transition-state theory on r²SCAN+rVV10 predicts that the reaction Si-H* + MoO2Cl2 → Si-(MoO2Cl2·H)* on Si(100)-(2×1) with H-Si-Si-H surface dimers (one H per dimer atom) (lateral cell area 1.18 nm², under 10 Pa of gas) (remark: this method missed its lab check on sticking probabilities; a lower, reacted state exists; with estimated vibrations) has an activation energy for reaction out of the adsorbed state from the Arrhenius equation at 250 °C of 0.68 eV, a log10(A / s⁻¹) for the reaction from the adsorbed state at 250 °C of 12.0, a lg(k/s⁻¹) for the reaction starting from the adsorbed state, 250 °C of 5.5, a log10 of the reverse rate constant in s⁻¹ at 250 °C of 4.4 and a log10 of the forward turnover frequency in s⁻¹ at 250 °C, neglecting the reverse reaction of -3.7. r²SCAN+rVV10 predicts that bis(ethylcyclopentadienyl)ruthenium adsorbed on clean TiC (100) facet (surface cell area 1.21 nm²) has a shortest carbon–titanium distance, from the molecule to the surface of 2.84 Å and a net Bader charge of the adsorbed molecule of -0.07 e. rev-vdW-DF2//r²SCAN+rVV10 gives the reaction MoF6 → MoF5* + F* on hydroxylated wurtzite ZnO(0001), with 5.6 bridging OH per nm² (1.08 nm² cell) (remark: r2SCAN+rVV10 missed its lab check on barriers; includes a rearrangement of the surface; other bonds change too; the polar slab has an unscreened field) a surface reaction barrier starting from the adsorbed state of 0.20 eV. transition-state theory on optB88-vdW//r²SCAN+rVV10 predicts that H2 adsorbed on methylated amorphous SiO2 (a model of SiOCH), with 2.8 Si-CH3 and 1.4 OH per nm², carrying the product of O-H* + Mo(cht)(CO)3 → O-Mo(CO)3(cht·H)* (1.45 nm² cell) (remark: not checked against measurements; one patch of a glass that a learned potential made; the precursor's own reaction is doubtful; the slab may have a lower form) has a base-10 logarithm of the rate constant for desorption of the intact molecule in s⁻¹ at 150 °C of 12.7, a base-10 logarithm of the rate constant for desorption of the intact molecule in s⁻¹ at 250 °C of 12.8, a base-10 logarithm of the rate constant for desorption of the intact molecule in s⁻¹ at 350 °C of 12.8 and a base-10 logarithm of the rate constant for desorption of the intact molecule in s⁻¹ at 450 °C of 12.8. rev-vdW-DF2//r²SCAN+rVV10 gives H2O adsorbed on a full inhibitor layer of aniline (bound by aniline + OH* → C6H6N* + H2O; 3.8 per nm²) on disordered RuO$_{2}$/Ru(0001) with 3.8 OH nm⁻², a stand-in for ruthenium's native oxide (surface cell area 1.57 nm²) (remark: r2SCAN+rVV10 missed its lab check on layers' densities and losses; its electronic state is in doubt; one patch of a glass that a learned potential made) an E$_{ads}$ of the molecule (negative = bound) of -1.01 eV. r²SCAN+rVV10 predicts that the reaction HfCl4 → HfCl3* + Cl* at a full inhibitor layer of imidazole (bound by imidazole → C3H3N2* + ½ H2; 6.1 per nm²) on clean (110) surface of tungsten (surface cell area 1.48 nm²) (remark: not checked against measurements; the inhibitors move aside, over an unknown barrier) has a TS energy relative to separated reactants of 0.39 eV, a surface reaction barrier starting from the adsorbed state of 1.54 eV, a shift of the transition-state energy by the inhibitor, inhibited less uninhibited surface, each at its best site of 3.41 eV and a ΔE$_{rxn}$ (separated reactants → adsorbed products) of 0.35 eV. r²SCAN+rVV10 gives the reaction Ru(tmm)(CO)3 → Ru(tmm)(CO)2* + CO (Ru(tmm)(CO)3 = tricarbonyl(trimethylenemethane)ruthenium) at a full inhibitor layer of butanethiol (bound by BuSH + F* → C4H9S* + HF; 4.2 per nm²), less one molecule per cell, on amorphous HfO$_{2}$ with a surface F density of 6.7 nm⁻² (surface cell area 1.19 nm²) (remark: one patch of a glass that a learned potential made; the slab has a lower form) a Bader charge of the reacting F atom at the transition state of -0.74 e, a Bader charge of the reacting Ru atom at the transition state of 0.89 e and a Bader charge of the reacting C atom at the transition state of 1.14 e. transition-state theory on HSE06-D3(BJ)//r²SCAN+rVV10 predicts that the reaction Ru(acac)2* + H2 → RuH(acac)* + Hacac on amorphous Ta2O5 with 4.7 OH per nm², carrying the product of O-H* + Ru(acac)3 → O-Ru(acac)2* + Hacac (lateral cell area 1.27 nm², under 10 Pa of gas) (remark: not checked against measurements; a higher saddle may lie on the way; a structure isn't fully relaxed; an unconfirmed saddle; from a constrained structure, not a true saddle; one patch of a glass that a learned potential made; the slab has a lower form) has a log₁₀ of the net reaction rate per surface site (s⁻¹) at 150 °C, side reactions ignored of -6.1, a log₁₀ of the net reaction rate per surface site (s⁻¹) at 250 °C, side reactions ignored of -4.4, a log₁₀ of the net reaction rate per surface site (s⁻¹) at 350 °C, side reactions ignored of -3.3 and a log₁₀ of the net reaction rate per surface site (s⁻¹) at 450 °C, side reactions ignored of -2.5. r²SCAN+rVV10 gives the reaction [C2H3O2]* + Ru(acac)3 → acac* + [C2H3O2]Ru(acac)2* (Ru(acac)3 = tris(acetylacetonato)ruthenium) at a full inhibitor layer of acetic acid (bound by AcOH → C2H3O2* + ½ H2; 7.6 per nm²), less one molecule per cell, on clean (0001) surface of ruthenium (surface cell area 1.57 nm²) (remark: not checked against measurements; from a constrained structure, not a true saddle; its electronic state is in doubt) a TS energy relative to separated reactants of 4.69 eV and a surface reaction barrier starting from the adsorbed state of 5.81 eV. transition-state theory on r²SCAN+rVV10 predicts that (cyclopentadienyl)trimethoxohafnium adsorbed on a full inhibitor layer of acetylacetone (enol) (bound by Hacac → C5H7O2* + ½ H2; 2.7 per nm²), less one molecule per cell, on clean (111) surface of copper (lateral cell area 1.48 nm², under 10 Pa of gas) (remark: not checked against measurements; the inhibitors move aside, over an unknown barrier; with estimated vibrations) has a log10 of the equilibrium fractional coverage by the intact molecule at 250 °C, ignoring reactions of -8.1. transition-state theory on rev-vdW-DF2//r²SCAN+rVV10 predicts that the reaction [CH3O]* + Ru(PhEt)(Et-chd) → [CH3O]Ru(PhEt)* + Et-chd (Ru(PhEt)(Et-chd) = (1-ethyl-1,4-cyclohexadiene)(ethylbenzene)ruthenium) at a full inhibitor layer of trimethoxy(propyl)silane (bound by Si(nPr)(OMe)3 → SiC5H13O2* + CH3O*; 1.7 per nm²) on clean TiN (100) facet (lateral cell area 1.78 nm², under 10 Pa of gas) (remark: not checked against measurements; a spectator ligand has slipped on or left its metal; the separated products may be too high; with estimated vibrations) has an activation energy from the local Arrhenius slope for gaseous product desorption at 250 °C of 0.68 eV and a log10 k in s⁻¹ for the product desorption step at 250 °C of 12.1. transition-state theory on optB88-vdW//r²SCAN+rVV10 gives the reaction MoO2Cl2 → MoO2Cl2* (between the inhibitors) at a full inhibitor layer of octylphosphonic acid (bound by OctPO3H2 → PC8H18O3* + ½ H2; 5.9 per nm²), less one molecule per cell, on clean (110) surface of molybdenum (lateral cell area 1.54 nm², under 10 Pa of gas) (remark: not checked against measurements; a product has no bond to the surface, and might desorb; from a constrained structure, not a true saddle; other bonds change too; the reference layer relaxed to a lower form; the top may be a constrained point on the way into the layer; with estimated vibrations) a log₁₀ of the net reaction rate per surface site (s⁻¹) at 250 °C, side reactions ignored of -6.0, a log₁₀ of the net reaction rate per surface site (s⁻¹) at 400 °C, side reactions ignored of -4.8 and a log₁₀ of the net reaction rate per surface site (s⁻¹) at 550 °C, side reactions ignored of -4.0.